DFT results

compound	space group	system	method	remark	result
isolated Mg adatom on Ir(111)	-	-	r2SCAN+rVV10	-	shortest distance to an Ir atom at the most stable adsorption site 2.61 Å; elevation above the unadsorbed surface's outermost atom at the energetically lowest site 2.06 Å; Bader charge at the most stable site 1.41 e; abs(ms) of the adatom from Hirshfeld partitioning, lowest-energy adsorption site 0.00 Bohr magnetons; energy of the hcp hollow relative to the fcc hollow -0.054 eV
gaseous Cr(CO)4(NMe3)⁺	-	quartet, cation of: tetracarbonyl(trimethylamine)chromium	ωB97M-V//ωB97X-D3(BJ)	a ground state's spin is unsure	electronic energy of the doublet relative to the quartet 0.09 eV
4H-SiC(11-20) with 11.2 H per nm² adsorbed onto the initially bare surface	-	A = 1.07 nm² per surface cell	r2SCAN+rVV10	from a provisional projection	mean ICOHP in the starting surface of the carbon–silicon back bonds that remain intact, surface C subsequently bonded to 1 added H -8.58 eV; final-state average ICOHP of the unbroken back bonds to Si of surface C atoms having 1 added H neighbours -7.22 eV
α-cristobalite SiO2(101) with 4.9 single silanols per nm²	-	band of the O-H stretch of weakly hydrogen-bonded OH bonded to Si (one mode per cell) at the reacting site before the step O-Ru(C5H5)* + H2O → O-Ru(OH)* + CpH (earlier: RuCp2 binds at O-H and loses Cp as CpH), 1.6 nm² cell	rev-vdW-DF2	not checked against measurements	infrared band strength per cell for out-of-plane polarisation 4.9 km/mol
amorphous InGaO_x (In/Ga = 3/1)	-	In atom (bonded to 6 O at 2.15 to 2.64 Å), defect-free, melt-quenched sample 5	LAK on r2SCAN geometries	such values missed their lab check, which had only other elements; a learned potential made the glass	C_Q (e²qQ/h) of ¹¹⁵In 250 MHz
amorphous GaZnO_x (Ga/Zn = 1/2)	-	Ga atom (bonded to 4 O; 3.08 Å from the defect) at an O vacancy holding two H (charge 0; as two H on metals; the missing O was bonded to 1 Ga and 3 Zn; nearest metals Zn at 2.0 Å, Ga at 2.2 Å, Zn at 2.3 Å, Zn at 2.3 Å and Ga at 3.3 Å)	HSE06 on r2SCAN geometries	such values missed their lab check; a learned potential made the glass; the sign means little, as η is near 1	⁷¹Ga quadrupole coupling C_Q (eQV_zz/h) -8.9 MHz
C	Fd-3m	B on C's site next to S on C's site, charge 0, spin 1/2, about Cs symmetry, nucleus: C with 3 C at 1.50 to 1.55 Å and 1 S at 1.70 Å, 1.7 Å from the atom with the most spin, mean of 2 alike	DD-PBE0 on HSE06 geometries	-	A_iso(¹³C) 106 MHz; dipolar ¹³C hyperfine coupling constant T (A∥ = a_iso + 2T) 10.0 MHz; local spin population from Voronoi analysis 0.103 electrons
reactant complex of the gas-phase protolysis WHCp2F + HF → WCp2F2 + H2	-	spin-zero state	ωB97X-D3(BJ)	-	interatomic distance for the H-H bond made in the reaction 3.80 Å; bond order (Mayer) of the H-H bond created by the reaction 0.00
the reaction HCl* → Cl* + H* on Si-terminated TaSi2(10-12) precovered with 5.2 Cl per nm²	-	1.53 nm² cell	harmonic transition-state theory on rev-vdW-DF2	this method missed its lab check on clean surfaces' barriers	log10 k_fwd (s⁻¹) at 200 °C 9.9; log10 k_fwd (s⁻¹) at 300 °C 10.3; log10 k_fwd (s⁻¹) at 400 °C 10.6; log10 of the reverse rate coefficient in s⁻¹ per surface site at 300 °C, for unit coverages of the reacting species 0.9
cristobalite-like GeSe2	I-42d	Ba(Ge) center	HSE06	this charge state isn't settled	shortest Ba–Se separation, defect charge -2 3.03 Å; off-centre displacement of the Ba atom at charge -2 0.11 Å
amorphous In-Ga-Zn oxide (In:Ga:Zn = 4:1:1)	-	In atom (bonded to 6 O; to 7 O without the defect; 2.60 Å from the defect) at an O vacancy holding two H (charge +2; as one H on metal and a hydroxyl; the missing O was bonded to 3 In and 1 Zn; nearest metals In at 2.1 Å, In at 2.3 Å, Zn at 2.3 Å, In at 2.6 Å and Ga at 3.3 Å)	r2SCAN	not checked against measurements; a learned potential made the glass; without the cell's charged background, about 0.2 eV higher per unit of positive charge; with the core hole its sign may differ	In 1s BE shift (initial state only) vs. mean In BE of the defect-free film 0.31 eV; initial-state In 1s core-level binding energy shift relative to the same atom in the defect-free structure 0.27 eV
the reaction Ru(acac)3* → Ru(acac)2* + acac* on Ru(10-15) precovered with 5.9 NH per nm²	-	1.69 nm² cell, acac: acetylacetonate	harmonic transition-state theory on r2SCAN+rVV10//rev-vdW-DF2	the same calculation in rev-vdW-DF2 missed its lab check on clean surfaces' barriers; the layer rearranges into a higher form than its reference, and a lower one may exist; the search may have missed a lower arrangement of the layer; may be too fast, as any rise to the separated fragments isn't counted	log10 k_fwd (s⁻¹) at 200 °C 9.3; log10 k_fwd (s⁻¹) at 300 °C 9.9; log10 k_fwd (s⁻¹) at 400 °C 10.4; log10 γ (reaction probability per gas-phase collision with the surface, no blocking by the layer, 300 °C) 0.0
monoclinic HfO2	P21/c	Pd on Hf's site, charge +2, spin 1, about C1 symmetry, nucleus: Hf with 7 O at 2.02 to 2.29 Å, 2.29 Å from the atom with the most spin	PBEsol on HSE06 geometries	hardly checked against measurements for such a metal; the isotropic part lacks core polarization	isotropic hyperfine coupling constant of ¹⁷⁷Hf -11.1 MHz; ¹⁷⁷Hf anisotropic hyperfine parameter b (A∥ = a + 2b) -0.30 MHz
*HCOOH → *COOH + *H on CO*-precovered Mo(321), 9.0 CO* nm⁻²	-	lateral cell area: 1.11 nm²	harmonic transition-state theory on RPBE//rev-vdW-DF2	the surface itself rearranges; the layer has a lower arrangement that the search missed; the layer rearranges into a higher form than its reference, and a lower one may exist; the search may have missed a lower arrangement of the layer	log10 k_fwd (s⁻¹) at 200 °C 9.6; log10 k_fwd (s⁻¹) at 300 °C 10.1; log10 k_fwd (s⁻¹) at 400 °C 10.5
bare tetragonal SrTiO3(001), TiO2-ended	-	ordered monolayer of the thiol C18H38S (R-SH → RS* + H*, R = octadecyl, H* on a surface anion), 3.3 molecules/nm², 1 per cell	optB88-vdW on rev-vdW-DF2 geometries	not checked against measurements	energy change per molecule on reaction of the gas with the uncoated surface (negative if energy is released) -3.19 eV
O vacancy near the interface of nitrided SiO2 on Si0.75Ge0.25(110) strained to Si	-	d = 3.4 Å from interface 1 into a-SiO2, local coordination 2 × Si	HISS	one site in one model; shallow levels aren't counted	stable charge state q for EF anywhere in the Si0.75Ge0.25 band gap 0.00 e